First-principles data

compound; system; functional; remark; result
H interstitial in amorphous In-Ga-Zn-O (In:Ga:Zn = 3:1:2); 168-atom sample no. 2; DD-PBE0; "a learned potential made the glass; not checked against measurements"; "energy below the CB edge at which the formation energies of the most stable +1 site and the most stable -1 site cross (hydride only for charge -1) -0.69 eV; CTL (+1/-1) depth from the CBM, most stable site at each charge -0.52 eV"
abstraction RhH(CO)4(g) + CH3(g) → Rh(CO)4(g) + CH4(g); -; transition-state theory with Eckart tunneling on ωB97M-V//ωB97X-D3(BJ); "not checked against measurements; overstated, as the saddle lies below the reactants"; "high-pressure-limit log₁₀(reaction efficiency per collision) at 100 °C -3.5; high-pressure-limit log₁₀(reaction efficiency per collision) at 200 °C -3.4; high-pressure-limit log₁₀(reaction efficiency per collision) at 300 °C -3.4; high-pressure-limit log₁₀(reaction efficiency per collision) at 400 °C -3.4"
reaction Ta(N(CH3)2)5* + H* → Ta(N(CH3)2)4* + HN(CH3)2* on Al-terminated Al3Ta(110); -; r²SCAN+rVV10//rev-vdW-DF2; "the same calculation in rev-vdW-DF2 missed its lab check; the saddle is only one stage's, and another may be higher; a lower minimum lies just before the saddle; DFT didn't follow the whole path"; activation energy relative to the separately adsorbed reactants 0.79 eV
single gas-phase pair of neutral Ca and In atoms; lowest electronic state found, head-on collision, by centre-of-mass energy; scalar-relativistic CCSD(T); not checked against measurements; "internuclear separation at closest approach for E = 1000 eV 0.600 Å; internuclear separation at closest approach for E = 3000 eV 0.4084 Å"
a-InGaZnO (In:Ga:Zn = 5:1:3); O atom (bonded to 1 In, 1 Ga and 2 Zn at 1.85 to 2.30 Å), defect-free, quenched sample 2; HSE06 on r²SCAN geometries; "such values missed their lab check; a learned potential made the glass"; ¹⁷O quadrupole coupling C_Q (eQV_zz/h) 4.21 MHz
bare a-InGaZnO4; "surface Ga atom (bonded to 3 O, and to Cl of the adsorbate; 1.1 Å below the adsorbate-free surface's top heavy atom) beside reacted SiCl4 (split into Cl3Si (on O and Zn) and Cl (on Ga)), coverage 0.86 per nm²"; r²SCAN ΔSCF on r²SCAN+rVV10 geometries; "its lab check passed, but had no case like this; one small patch, and a learned potential made the glass; other products may be lower"; "Ga 2p3/2 chemical shift referenced to the substrate's own Ga 2p3/2 line 0.67 eV; Ga 2p3/2 CLS in the initial-state approximation, relative to the substrate peak 0.38 eV; core-hole screening contribution to the Ga 2p3/2 BE shift relative to the substrate signal 0.29 eV"
a-InGaZnO (In:Ga:Zn = 2:2:1); "In atom (with a share of the trapped electrons; neighbours O at 2.14, 2.17 and 2.20 Å; nearest metal Ga at 2.71 Å; 5.78 Å from the defect) at interstitial H (charge -1; as a hydroxyl; nearest metals Zn at 2.5 Å, In at 2.7 Å, Zn at 2.7 Å, In at 3.0 Å and Ga at 3.1 Å)"; r2SCAN; "not checked against measurements; a learned potential made the glass; metals trap two of the electrons, and in HSE06 such forms are almost never as stable as charge +1; without the cell's charged background, about 0.2 eV higher per unit of positive charge; with the core hole its sign may differ"; "initial-state In 1s binding energy relative to the average for indium in the defect-free film 0.34 eV; change in the atom's initial-state In 1s binding energy on introducing the defect -0.19 eV"
reaction Ti(N(CH3)2)3(NH2)(Cp)* → Ti(N(CH3)2)3Cp(NH)* + H* on N/Ti-terminated TiN(100); -; rev-vdW-DF2; this method puts whole depositions too far uphill; energy change of the surface reaction, each species adsorbed on its own 0.54 eV
the gas-phase dissociative ionization e⁻ + GaMe2(SiCl3) → GaMe2 + SiCl3⁺ + 2 e⁻; -; PBE0-D3(BJ)//ωB97X-D3(BJ); not checked against measurements; thermodynamic threshold energy at 0 K 10.99 eV
AlN(0001) with 75% of the top-layer Al atoms terminated by NH2 and 25% by NH3; etch step *Al + *NH2 + HF(g) + H2O(g) → *Al-F + H2O(g) + NH3(g) (HF turning NH2 into NH3, with H2O as the proton's relay), 1.00 nm² cell; rev-vdW-DF2//r²SCAN+rVV10; "not checked against measurements; includes a rearrangement after desorption; the polar slab has an unscreened field"; max(E_later − E_earlier) over all pairs of states on the reaction pathway, desorption included 1.61 eV
gas-phase dissociative ionization e⁻ + SiH3(NEt2) → SiH2(NEt2)⁺ + H + 2 e⁻; -; B2GP-PLYP-D3(BJ)//ωB97X-D3(BJ); not checked against measurements; thermodynamic threshold energy at 0 K 9.72 eV
monoclinic (P21/c) HfO2; clamped to the polar phase's (111) plane at +1% biaxial strain, in its own lowest orientation; HSE06 on r²SCAN+rVV10 geometries; not checked against measurements; total energy relative to the ferroelectric orthorhombic (Pca2_1) film 39.5 meV per formula unit